Simulation summary

tetragonal Li2CaPbO4 in I-42m, No. 121 was studied in MACE-MPA-0 (machine-learned potential), where its formation energy equals -1.94 eV/atom. Within LDA, trigonal ScInGaN3 in P3m1, No. 156 is found to have a formation energy of -0.86 eV/atom. trigonal La3Cd2Hg in P-3m1, No. 164 was studied in PET-MAD-S 1.6 (machine-learned potential), where its formation energy equals -0.44 eV/atom. Within revPBE, orthorhombic WTaC2 in Pmm2, No. 25 (remark: doubtful: it includes the strain energy of another functional's geometry) is found to have a formation energy of -0.19 eV/atom.